Computed values

Task: estimate the r2SCAN result for LaRh2Al10 (space group Cmcm).
Answer: average Bader charge of La 1.24 e, average Bader charge of Rh -4.16 e and average Bader charge of Al 0.71 e